First-principles data

At the GGA-PBEsol level, GeMn3Nb2 in #166 shows an elastic stiffness c13 of 148.0 GPa, an elastic stiffness c33 of 397.1 GPa, an elastic stiffness c44 of 101.5 GPa, a maximum local spin moment of 1.085 μB and a Voigt-Reuss-Hill Poisson ratio ν_VRH of 0.309.